* silicon-I, indium–platinum complex (In_Si–Pt_Si), net spin 1 μB at charge 0 and 0 μB at charge -1: DD-r2SCAN (0/-1) acceptor level above the valence band 0.72 eV, (0/-1) acceptor level below the conduction band 0.43 eV
* polar orthorhombic hafnium dioxide (space group Pca21, no. 29), titanium–hydrogen complex (Ti_Hf–H_i), in its lowest form at each charge: DD-r2SCAN (remark: not checked against measurements) (0/-2) transition level above the valence band 4.75 eV, pressure dependence of the (0/-2) level above E_V, d(E_T − E_V)/dP 11 meV/GPa, rate of change with pressure of E_C − E_T for the (0/-2) level 0 meV/GPa
* ordered Ga0.875Al0.125As (space group F-43m, no. 216), barium-on-gallium substitution (Ba_Ga), an ordered alloy, on the 24g site with 4 As neighbours at a mean 2.46 Å: DFT-HSE06 (remark: spin-orbit coupling matters here, and is left out; not checked against measurements) (0/-1) acceptor level above the valence band 0.67 eV, (0/-1) acceptor level below the conduction band 0.81 eV
* 4H-silicon carbide (space group P63mc, no. 186), fluorine–scandium complex (F_C–Sc_Si), in its lowest form at each charge: DFT-r2SCAN (remark: not checked against measurements) (+2/+1) double donor level above the valence band 1.01 eV, pressure dependence of the (+2/+1) level above E_V, d(E_T − E_V)/dP 1 meV/GPa, rate of change with pressure of E_C − E_T for the (+2/+1) level 1 meV/GPa
* baddeleyite (zirconium oxide), carbon interstitial defect (C_i), net spin 1 μB at charge -3 and 0 μB at charge -4, in a metastable form at charge -3: DFT-r2SCAN (remark: one charge is never the lowest (negative U); the same atoms are lower as another defect; this method missed its lab check) (-3/-4) transition level above the valence band 2.74 eV, (-3/-4) transition level below the conduction band 1.41 eV
* hexagonal La2O3 (space group P-3m1), Bi on La's site, net spin 0 μB at charge +2 and 1 μB at charge +1: DFT-r2SCAN (remark: one charge is never the lowest (negative U); this method missed its lab check) (+2/+1) double donor level above the valence band 0.98 eV, (+2/+1) double donor level below the conduction band 3.25 eV
* rhombohedral perovskite lanthanum aluminum oxide, tungsten-on-lanthanum substitution (W_La): DFT-HSE06 (remark: spin-orbit coupling matters here, and is left out; less sure for a partly filled d or f shell; r2SCAN misplaces the host's 4f levels; the host's gap may be too narrow) (+3/+1) transition level above the valence band 2.53 eV, (+3/+1) transition level below the conduction band 2.95 eV, (+1/0) donor level above the valence band 3.91 eV, (+1/0) donor level below the conduction band 1.57 eV, (0/-1) acceptor level above the valence band 4.88 eV, (0/-1) acceptor level below the conduction band 0.60 eV
* Si2N2O (space group Cmc21), Mn on Si's site, net spin 4 μB at charge -1 and 5 μB at charge -2: DFT-HSE06 (-1/-2) double acceptor level above the valence band 3.79 eV, (-1/-2) double acceptor level below the conduction band 2.81 eV
* ordered Hf0.5Zr0.5O2 (space group Pc, no. 7), vacancy–hydrogen complex (v_O–H_i), on the O site with 1 Hf + 2 Zr neighbours at a mean 2.11 Å, net spin 0 μB at charge -1 and 1 μB at charge -2, in a metastable form at charge -1: DFT-r2SCAN (remark: this method missed its lab check) (-1/-2) double acceptor level above the valence band 4.22 eV, (-1/-2) double acceptor level below the conduction band 0.24 eV
* ordered Ga0.25Al0.75P (space group P-43m, no. 215), copper interstitial defect (Cu_i), an ordered alloy: HSE06 + a hydrogenic model with r2SCAN's band mass (remark: a lower state may be missing; less sure for a partly filled d or f shell; this method missed its lab check) (+1/0) donor level above the valence band 2.16 eV, (+1/0) donor level below the conduction band 0.15 eV
* ordered ZnSe0.25S0.75 (space group P-43m, no. 215), hydrogen-on-sulfur substitution (H_S), an ordered alloy: r2SCAN with HSE06 band edges (remark: the host's gap may be too narrow; this method missed its lab check) (+1/-1) transition level above the valence band 2.14 eV, (+1/-1) transition level below the conduction band 0.89 eV
* monoclinic gallia, selenium-on-oxygen substitution (Se_O), on the O site with 3 Ga neighbours at a mean 1.91 Å, net spin 1 μB at charge +1 and 0 μB at charge 0: HISS (remark: one charge is never the lowest (negative U); this method missed its lab check) (+1/0) donor level above the valence band 1.99 eV, (+1/0) donor level below the conduction band 3.40 eV
* rutile stannic oxide (space group P42/mnm, no. 136), sulfur-on-oxygen substitution (S_O), net spin 1 μB at charge +1 and 0 μB at charge 0: DD-r2SCAN (remark: one charge is never the lowest (negative U)) (+1/0) donor level above the valence band 1.65 eV, (+1/0) donor level below the conduction band 2.34 eV
* zircon-type ZrSiO4, fluorine-on-oxygen substitution (F_O), net spin 1 μB at charge 0 and 0 μB at charge -1, in a metastable form at charge 0: HISS (remark: one charge is never the lowest (negative U); this method missed its lab check) (0/-1) acceptor level above the valence band 5.46 eV, (0/-1) acceptor level below the conduction band 1.96 eV
* free-standing hexagonal BN monolayer with one N atom replaced by Hf: rev-vdW-DF2 (remark: the same atoms are lower as another defect; such values missed their lab check) (+1/0) donor level above the valence band 0.56 eV, vacuum-referenced (+1/0) charge transition level -5.42 eV, (0/-1) acceptor level above the valence band 3.06 eV, vacuum-referenced (0/-1) charge transition level -2.91 eV
* 3C-gallium(III) phosphide, boron interstitial defect (B_i): r2SCAN with HSE06 band edges (remark: a charge may not be stable; a lower state may be missing) (+3/+1) transition level above the valence band 0.01 eV, (+3/+1) transition level below the conduction band 2.25 eV
* ordered AlSb0.75As0.25 (space group P-43m, no. 215), titanium interstitial defect (Ti_i), an ordered alloy: r2SCAN+rVV10 with HSE06 band edges (remark: a lower state may be missing; spin-orbit coupling matters here, and is left out; less sure for a partly filled d or f shell) (+2/+1) double donor level above the valence band 0.38 eV, (+2/+1) double donor level below the conduction band 1.05 eV
* tantalum(V) nitride (space group Cmcm, no. 63), lithium-on-tantalum substitution (Li_Ta), on the 4c site with 6 N neighbours at a mean 2.08 Å: r2SCAN with HSE06 band edges (remark: a charge may not be stable) (+2/+1) double donor level above the valence band 1.06 eV, (+2/+1) double donor level below the conduction band 1.21 eV, (+1/-4) transition level above the valence band 1.29 eV, (+1/-4) transition level below the conduction band 0.98 eV
* alpha-quartz germanium oxide, silicon interstitial defect (Si_i): DD-RSH-CAM (remark: a lower state may be missing; the host's gap may be too wide; the guest may have taken a host atom's site; this method missed its lab check) (+4/+2) transition level above the valence band 3.08 eV
* α-aluminium oxide (space group R-3c, no. 167), zinc–zirconium complex (Zn_Al–Zr_Al), in its lowest form at each charge: DFT-HSE06 (remark: its two charges lie on unlike sites or axes; not checked against measurements) (0/-1) acceptor level above the valence band 6.64 eV, pressure dependence of the (0/-1) level above E_V, d(E_T − E_V)/dP 13 meV/GPa, rate of change with pressure of E_C − E_T for the (0/-1) level 39 meV/GPa
* wurtzite ZnO (space group P63mc), Pt on Zn's site, in its lowest form at each charge: DFT-HSE06 (remark: the spin is unsure; not checked against measurements) (+2/+1) double donor level above the valence band 0.73 eV, pressure dependence of the (+2/+1) level above E_V, d(E_T − E_V)/dP -25 meV/GPa, rate of change with pressure of E_C − E_T for the (+2/+1) level 41 meV/GPa
* adjacent Nb-on-Mo and O-on-Te substitution pair in suspended monolayer 2H-MoTe2: r2SCAN+rVV10 with spin–orbit coupling (remark: such values missed their lab check) (0/-1) acceptor level above the valence band 0.35 eV, (0/-1) acceptor level below the conduction band 0.69 eV, vacuum-referenced (0/-1) charge transition level -4.60 eV
* rhombohedral barium titanium oxide (space group R3m, no. 160), gold-on-barium substitution (Au_Ba): DD-RSH-CAM (remark: spin-orbit coupling matters here, and is left out; less sure for a partly filled d or f shell; this method missed its lab check) (+1/-1) transition level above the valence band 2.44 eV, (+1/-1) transition level below the conduction band 2.75 eV
* α-quartz silicon dioxide (space group P3221, no. 154), carbon–vacancy complex (C_O–v_O), net spin 1 μB at charge +1 and 2 μB at charge 0: HISS (remark: the spin is unsure; this method missed its lab check) (+1/0) donor level above the valence band 4.45 eV, (+1/0) donor level below the conduction band 4.53 eV
* cubic scandium(III) oxide (space group Ia-3, no. 206), fluorine–fluorine complex (F_O–F_O), in its lowest form at each charge: DD-r2SCAN (remark: not checked against measurements) (0/-1) acceptor level above the valence band 6.00 eV, pressure dependence of the (0/-1) level above E_V, d(E_T − E_V)/dP 15 meV/GPa, rate of change with pressure of E_C − E_T for the (0/-1) level -7 meV/GPa
* InAlP2 (space group P-4m2), Sb on Al's site: G0W0 from r2SCAN + r2SCAN relaxation energies (remark: not converged with the cell's size; not checked against measurements) (+2/+1) double donor level above the valence band 0.97 eV, (+1/0) donor level above the valence band 1.34 eV, (0/-1) acceptor level above the valence band 2.25 eV
* 2H-MoSe2 (space group P63/mmc), Mn on Mo's site: DD-RSH-CAM (remark: less sure for a partly filled d or f shell; this method missed its lab check) (-1/-3) transition level above the valence band 1.05 eV, (-1/-3) transition level below the conduction band 0.33 eV
* zinc-blende cadmium telluride (space group F-43m, no. 216), vacancy–hydrogen complex (v_Te–H_i), in its lowest form at each charge: DD-r2SCAN (remark: the pair may not be bound; not checked against measurements) (+3/+1) transition level above the valence band 0.07 eV, pressure dependence of the (+3/+1) level above E_V, d(E_T − E_V)/dP -193 meV/GPa, rate of change with pressure of E_C − E_T for the (+3/+1) level 276 meV/GPa
* zinc-blende ZnS (space group F-43m, no. 216), germanium-on-zinc substitution (Ge_Zn), net spin 0 μB at charge +2 and 1 μB at charge +1: DFT-r2SCAN (remark: this method missed its lab check) (+2/+1) double donor level above the valence band 1.07 eV, (+2/+1) double donor level below the conduction band 1.64 eV
* bixbyite indium sesquioxide, aluminum–molybdenum complex (Al_In–Mo_In), in its lowest form at each charge: DFT-r2SCAN (remark: its two charges lie on unlike sites or axes; not checked against measurements) (+3/+2) triple donor level above the valence band 1.11 eV, pressure dependence of the (+3/+2) level above E_V, d(E_T − E_V)/dP -14 meV/GPa, rate of change with pressure of E_C − E_T for the (+3/+2) level 48 meV/GPa
* cubic yttrium(III) oxide, copper-on-yttrium substitution (Cu_Y), on the Y site with 6 O neighbours at a mean 2.28 Å, net spin 2 μB at charge 0 and 1 μB at charge -1, in a metastable form at charge -1: DFT-r2SCAN (remark: this method missed its lab check) (0/-1) acceptor level above the valence band 1.47 eV, (0/-1) acceptor level below the conduction band 3.20 eV
* wurtzite gallium(III) nitride, calcium–phosphorus complex (Ca_Ga–P_N), in its lowest form at each charge: DFT-r2SCAN (remark: the pair may not be bound; not checked against measurements) (0/-1) acceptor level above the valence band 0.64 eV, pressure dependence of the (0/-1) level above E_V, d(E_T − E_V)/dP -1 meV/GPa, rate of change with pressure of E_C − E_T for the (0/-1) level 37 meV/GPa